{"compound": "RuOCp adsorbed on Ru(10-15)", "method": "rev-vdW-DF2", "remark": "this method missed its lab check", "formation energy taking Ru(s), CH4(g), H2O(g) and H2(g) as the reference states [eV]": 3.41}